aqueous conversion of [Ga(C7H4O3)(H2O)4]⁺ (octahedral, singlet, ligand bound by 1 carboxyl O and 1 phenolic O) to [Ga(C7H5O3)(OH)(H2O)2]⁺ (trigonal bipyramidal, singlet, ligand bound by 1 carboxyl O and 1 phenolic O, protonated at carboxyl O), balanced by liquid water; ligand, in any protonation state: salicylate by PBE0-D3(BJ)/SMD//B3LYP-D4 with no outer waters (remark: not checked against measurements) => standard Gibbs energy change (ΔG°, 25 °C) 10.3 kJ/mol
the aqueous conversion of [Sr(C10H12N2O8)(H2O)3]²⁻ (tricapped trigonal prismatic, singlet, ligand bound by 2 amine N and 4 carboxyl O) to [Sr(C10H12N2O8)(H2O)2]²⁻ (dodecahedral, singlet, ligand bound by 2 amine N and 4 carboxyl O), balanced by liquid water; ligand, in any protonation state: ethylenediaminetetraacetate by r2SCAN-D4/SMD//B3LYP-D4 with no outer waters (remark: not checked against measurements) => standard Gibbs energy change (ΔG°, 25 °C) -14.4 kJ/mol
the aqueous conversion of [La(SO4)(H2O)8]⁺ (capped square antiprismatic, singlet, ligand bound by 1 sulfuryl O) to [La(SO4)(H2O)7]⁺ (capped square antiprismatic, singlet, ligand bound by 2 sulfuryl O), balanced by liquid water; ligand, in any protonation state: sulfate by ωB97M-V/SMD//B3LYP-D4 with 12 explicit outer waters and a learned potential's vibrations (remark: not checked against measurements; unsure by about 10 kJ/mol) => standard Gibbs energy change (ΔG°, 25 °C) 10.0 kJ/mol
aqueous conversion of [Ca(NH2OH)(OH)(H2O)6]⁺ (dodecahedral, singlet, ligand bound by 1 amine N, protonated at O on N) to [Ca(NH2O)(H2O)6]⁺ (capped trigonal prismatic, singlet, ligand bound by 1 O on N), balanced by liquid water; ligand, in any protonation state: hydroxylamine by r2SCAN-D4/SMD//B3LYP-D4 with no outer waters (remark: not checked against measurements) => standard Gibbs energy change (ΔG°, 25 °C) -0.1 kJ/mol
aqueous conversion of [CoBr2(H2O)4] (octahedral, quartet) to [CoBr2(H2O)3] (trigonal bipyramidal, quartet), stoichiometry completed with H₂O(l) by ωB97M-V/SMD//B3LYP-D4 with no outer waters (remark: not checked against measurements) => standard Gibbs energy change (ΔG°, 25 °C) -0.1 kJ/mol
the aqueous conversion of [MoO2(C6H4O2)(C6H5O2)(H2O)]⁻ (distorted octahedral, singlet, ligand bound by 3 phenolic O, protonated at phenolic O) to [MoO(C6H4O2)2(OH)]⁻ (octahedral, singlet, ligand bound by 4 phenolic O), balanced by liquid water; ligand, in any protonation state: catecholate by PBE0-D3(BJ)/SMD//B3LYP-D4 with no outer waters (remark: not checked against measurements) => standard Gibbs energy change (ΔG°, 25 °C) 4.1 kJ/mol
aqueous conversion of [Ni(OH)(H2O)5]²⁺ (octahedral, quartet) to [Ni(OH)(H2O)5]²⁺ (octahedral, doublet) by ωB97M-V/SMD//B3LYP-D4 with 12 explicit outer waters and a learned potential's vibrations (remark: not checked against measurements; unsure by about 10 kJ/mol; a ligand is largely a radical, so the oxidation state is only formal) => standard Gibbs energy change (ΔG°, 25 °C) 12.0 kJ/mol
the aqueous conversion of [Cu(C6H5N3)2(H2O)4]²⁺ (octahedral, doublet, ligand bound by 2 ring N, protonated at ring N ×2) to [Cu(C6H5N3)2(H2O)3]²⁺ (square pyramidal, doublet, ligand bound by 2 ring N, protonated at ring N ×2), balanced by liquid water; ligand, in any protonation state: benzotriazole by PBE0-D3(BJ)/SMD//B3LYP-D4 with no outer waters (remark: not checked against measurements) => standard Gibbs energy change (ΔG°, 25 °C) -1.6 kJ/mol
aqueous conversion of [As(C3H2O4)(OH)2]⁻ (seesaw, singlet, ligand bound by 2 carboxyl O) to [AsO(C3H2O4)]⁻ (trigonal pyramidal, singlet, ligand bound by 2 carboxyl O), balanced by liquid water; ligand, in any protonation state: malonate by LC-ωPBE-D3(BJ)/SMD//B3LYP-D4 with no outer waters (remark: not checked against measurements) => standard Gibbs energy change (ΔG°, 25 °C) 11.1 kJ/mol
aqueous conversion of [Mo(C4H3O6)(OH)(H2O)2] (octahedral, triplet, ligand bound by 1 alcohol O and 2 carboxyl O, protonated at alcohol O) to [Mo(C4H4O6)(OH)2(H2O)] (octahedral, triplet, ligand bound by 1 alcohol OH and 2 carboxyl O, protonated at alcohol O and coordinated alcohol O), balanced by liquid water; ligand, in any protonation state: L-tartrate by PBE0-D3(BJ)/SMD//B3LYP-D4 with no outer waters (remark: not checked against measurements) => standard Gibbs energy change (ΔG°, 25 °C) 8.0 kJ/mol
aqueous conversion of [Sn(C2H7O7P2)(H2O)4]⁺ (roughly square pyramidal, singlet, ligand bound by 1 phosphoryl O, protonated at alcohol O and phosphoryl O ×3) to [Sn(C2H7O7P2)(H2O)2]⁺ (seesaw, singlet, ligand bound by 2 phosphoryl O, protonated at alcohol O and phosphoryl O ×3), balanced by liquid water; ligand, in any protonation state: 1-hydroxyethane-1,1-diphosphonate by PBE0-D3(BJ)/SMD//B3LYP-D4 with no outer waters (remark: not checked against measurements) => standard Gibbs energy change (ΔG°, 25 °C) -8.8 kJ/mol
aqueous conversion of [Ce(C10H13N2O8)(H2O)2] (distorted dodecahedral, doublet, ligand bound by 2 amine N and 4 carboxyl O, protonated at carboxyl O) to [Ce(C10H13N2O8)(H2O)] (pentagonal bipyramidal, doublet, ligand bound by 2 amine N and 4 carboxyl O, protonated at carboxyl O), balanced by liquid water; ligand, in any protonation state: ethylenediaminetetraacetate by PBE0-D3(BJ)/SMD//B3LYP-D4 with no outer waters (remark: not checked against measurements) => standard Gibbs energy change (ΔG°, 25 °C) 1.8 kJ/mol
aqueous conversion of [Hg(C3H3O4)(H2O)4]⁺ (distorted trigonal bipyramidal, singlet, ligand bound by 1 carboxyl O, protonated at carboxyl O) to [Hg(C3H3O4)(H2O)5]⁺ (octahedral, singlet, ligand bound by 1 carboxyl O, protonated at carboxyl O), balanced by liquid water; ligand, in any protonation state: malonate by r2SCAN-D4/SMD//B3LYP-D4 with no outer waters (remark: not checked against measurements) => standard Gibbs energy change (ΔG°, 25 °C) 3.5 kJ/mol
aqueous conversion of [V(C3H2O4)(H2O)4]⁺ (octahedral, triplet, ligand bound by 2 carboxyl O) to [V(C3H3O4)(OH)(H2O)4]⁺ (octahedral, triplet, ligand bound by 1 carboxyl O, protonated at carboxyl O), balanced by liquid water; ligand, in any protonation state: malonate by ωB97M-V/SMD//B3LYP-D4 with no outer waters (remark: not checked against measurements) => standard Gibbs energy change (ΔG°, 25 °C) 16.0 kJ/mol
aqueous conversion of [Sn(HSO4)(SO4)(OH)(H2O)3] (octahedral, singlet, ligand bound by 2 sulfuryl O, protonated at sulfuryl O) to [Sn(SO4)2(H2O)4] (octahedral, singlet, ligand bound by 2 sulfuryl O), balanced by liquid water; ligand, in any protonation state: sulfate by r2SCAN-D4/SMD//B3LYP-D4 with no outer waters (remark: not checked against measurements) => standard Gibbs energy change (ΔG°, 25 °C) 4.3 kJ/mol
aqueous conversion of [Ca(SO4)(H2O)7] (square antiprismatic, singlet, ligand bound by 1 sulfuryl O) to [Ca(SO4)(H2O)6] (capped trigonal prismatic, singlet, ligand bound by 1 sulfuryl O), balanced by liquid water; ligand, in any protonation state: sulfate by r2SCAN-D4/SMD//B3LYP-D4 with no outer waters (remark: not checked against measurements) => standard Gibbs energy change (ΔG°, 25 °C) -3.8 kJ/mol
aqueous conversion of [Y(C2H7O7P2)(H2O)6]²⁺ (square antiprismatic, singlet, ligand bound by 2 phosphoryl O, protonated at alcohol O and phosphoryl O ×3) to [Y(C2H7O7P2)(H2O)8]²⁺ (capped square antiprismatic, singlet, ligand bound by 1 phosphoryl O, protonated at alcohol O and phosphoryl O ×3), balanced by liquid water; ligand, in any protonation state: 1-hydroxyethane-1,1-diphosphonate by r2SCAN-D4/SMD//B3LYP-D4 with no outer waters (remark: not checked against measurements) => standard Gibbs energy change (ΔG°, 25 °C) 21.7 kJ/mol
aqueous conversion of [Bi(C2H3O2)2(H2O)5]⁺ (tricapped trigonal prismatic, singlet, ligand bound by 4 carboxyl O) to [Bi(C2H3O2)2(H2O)4]⁺ (dodecahedral, singlet, ligand bound by 4 carboxyl O), balanced by liquid water; ligand, in any protonation state: acetate by ωB97M-V/SMD//B3LYP-D4 with 12 explicit outer waters and a learned potential's vibrations (remark: not checked against measurements; unsure by about 10 kJ/mol) => standard Gibbs energy change (ΔG°, 25 °C) 3.0 kJ/mol
aqueous conversion of [Sn(C6H4O7)(H2O)]²⁻ (distorted seesaw, singlet, ligand bound by 1 alcohol O and 2 carboxyl O) to [Sn(C6H5O7)(OH)]²⁻ (seesaw, singlet, ligand bound by 1 alcohol OH and 2 carboxyl O, protonated at coordinated alcohol O), balanced by liquid water; ligand, in any protonation state: citrate by ωB97M-V/SMD//B3LYP-D4 with no outer waters (remark: not checked against measurements) => standard Gibbs energy change (ΔG°, 25 °C) 25.2 kJ/mol
aqueous conversion of [Hf(C2H3O2)2(H2O)4]²⁺ (dodecahedral, singlet, ligand bound by 4 carboxyl O) to [Hf(C2H3O2)(C2H4O2)(OH)(H2O)5]²⁺ (square antiprismatic, singlet, ligand bound by 2 carboxyl O, protonated at carboxyl O), balanced by liquid water; ligand, in any protonation state: acetate by r2SCAN-D4/SMD//B3LYP-D4 with no outer waters (remark: not checked against measurements) => standard Gibbs energy change (ΔG°, 25 °C) 18.1 kJ/mol
aqueous conversion of [Ga(C4H13N3)(H2O)3]³⁺ (octahedral, singlet, ligand bound by 3 amine N) to [Ga(C4H14N3)(OH)(H2O)3]³⁺ (octahedral, singlet, ligand bound by 2 amine N, protonated at amine N), balanced by liquid water; ligand, in any protonation state: diethylenetriamine by ωB97M-V/SMD//B3LYP-D4 with no outer waters (remark: not checked against measurements) => standard Gibbs energy change (ΔG°, 25 °C) 2.3 kJ/mol
the aqueous conversion of [Cu(C4H5NO4)(H2O)2] (square pyramidal, doublet, ligand bound by 1 amine N and 2 carboxyl O) to [Cu(C4H5NO4)(H2O)3] (square pyramidal, doublet, ligand bound by 1 amine N and 1 carboxyl O), balanced by liquid water; ligand, in any protonation state: L-aspartate by LC-ωPBE-D3(BJ)/SMD//B3LYP-D4 with no outer waters (remark: not checked against measurements) => standard Gibbs energy change (ΔG°, 25 °C) 2.1 kJ/mol
aqueous conversion of [Mn(CH2N5)(OH)(H2O)4] (distorted octahedral, sextet, ligand bound by 1 ring N) to [Mn(CH2N5)(OH)(H2O)3] (trigonal bipyramidal, sextet, ligand bound by 1 ring N), balanced by liquid water; ligand, in any protonation state: 5-aminotetrazolate by PBE0-D3(BJ)/SMD//B3LYP-D4 with no outer waters (remark: not checked against measurements) => standard Gibbs energy change (ΔG°, 25 °C) -12.7 kJ/mol
aqueous conversion of [Pd(C10H12N2O8)]²⁻ (square planar, singlet, ligand bound by 2 amine N and 2 carboxyl O) to [Pd(C10H12N2O8)(H2O)]²⁻ (square planar, singlet, ligand bound by 2 amine N and 1 carboxyl O), balanced by liquid water; ligand, in any protonation state: ethylenediaminetetraacetate by ωB97M-V/SMD//B3LYP-D4 with 12 explicit outer waters and a learned potential's vibrations (remark: not checked against measurements; unsure by about 10 kJ/mol) => standard Gibbs energy change (ΔG°, 25 °C) 2.0 kJ/mol